r2SCAN gives Sr2Pt4GaSi3 in P-4m2 a G of 36.4 GPa, a modulus of elasticity in tension of 99.5 GPa, a Poisson's ratio of 0.37, a ρ_calc of 9.89 g/cm^3, a bulk modulus −V(∂P/∂V) of 124 GPa and a universal anisotropy of 1.8.
r2SCAN gives cubic NbGe in No. 198 a G of 83.3 GPa, a modulus of elasticity in tension of 215 GPa, a Poisson's ratio of 0.29, a ρ_calc of 8.12 g/cm^3, a bulk modulus −V(∂P/∂V) of 170 GPa and a universal anisotropy of 0.11.
r2SCAN gives triclinic BaSr₂Si₃O₉ in No. 2 a G of 38.4 GPa, a modulus of elasticity in tension of 98.3 GPa, a Poisson's ratio of 0.28, a ρ_calc of 4.13 g/cm^3, a bulk modulus −V(∂P/∂V) of 74.1 GPa and a universal anisotropy of 0.61.
Experiment gives Sr2GeS4 (monoclinic, P21/m) a density of 3.51 g/cm³. r²SCAN+rVV10 gives orthorhombic Sr₂GeS₄ in No. 40 a G of 20.9 GPa, a modulus of elasticity in tension of 53.4 GPa, a Poisson's ratio of 0.28, a ρ_calc of 3.51 g/cm^3, a bulk modulus −V(∂P/∂V) of 39.0 GPa and a universal anisotropy of 0.16.